When a Co-on-Hf substitution (CoHf) in baddeleyite-type HfO2 (charge -2, spin 3/2, about C1 symmetry, nucleus: Co with 6 O at 2.06 to 2.29 Å, part of the defect and with the most spin) is calculated with r2SCAN on HSE06 geometries (remark: transition-metal guests' couplings missed their lab check; the orbital term is left out, and may be large; in a test radical the isotropic part was over 25% off the all-electron value), the ⁵⁹Co Fermi contact coupling constant is -155 MHz and the ⁵⁹Co dipolar hyperfine term A_dip (A∥ = A_iso + 2A_dip) is 15.1 MHz.